{"compound": "α-cristobalite SiO2(101) with 4.9 single Si-OH groups per nm²", "system": "etch step (*NH)2(*O)SiF + H2O(g) → (*NH)(*O)SiF(OH) + *NH2 (H2O breaking the Si-N back bond; NH in place of two of the site's O neighbours), 1.63 nm² cell", "method": "ωB97M-V//r2SCAN+rVV10 with a CCSD(T) cluster correction", "remark": "r2SCAN+rVV10 missed its lab check on barriers", "activation barrier relative to the adsorbed state [eV]": 1.56, "transition-state energy vs. reactants at infinite separation [eV]": 0.98, "reverse activation barrier relative to an intermediate [eV]": 1.03}
{"compound": "clean Si(001)-(2×1)", "system": "reaction GeH3Cl(g) → GeH3* + Cl* (dissociative adsorption; the two halves go to facing atoms of two dimer rows) at whichever two nearby dimer atoms give the lowest path (bare Si and bare Si), 2.36 nm² cell", "method": "RPBE//r2SCAN+rVV10", "remark": "r2SCAN+rVV10 missed its lab check on barriers; a state with two lone dangling bonds may have a lower, spin-polarized form; the saddle may be that of another motion", "activation barrier relative to the adsorbed state [eV]": 0.04, "saddle-point energy relative to the separated reactants [eV]": 0.08, "reverse activation energy [eV]": 1.61, "overall energy barrier (largest rise from any state to a later one) [eV]": 0.08}